First-principles data

## Co-Cu-Al compound CoCuAl3 (P3m1), (11-20) surface, 4.0 Å film
optB86b-vdW results
remark: doubtful: it includes the strain energy of another functional's geometry
specific surface energy: 1.8 J m⁻²

## gallium aluminum arsenide (Ga2AlAs3) (Imm2), (100) surface, 8.1 Å film
rSCAN results
remark: doubtful: it includes the strain energy of another functional's geometry
specific surface energy: 0.7 J m⁻²

## As1 Br2 K1 Sn2 (P-6m2), (11-20) surface, 8.3 Å film
PBEsol results
specific surface energy: 0.3 J m⁻²

## ordered In0.25Al0.75 (P63/mmc), (0001) surface, 10.3 Å film
RPBE results
remark: doubtful: it includes the strain energy of another functional's geometry
specific surface energy: 0.5 J m⁻²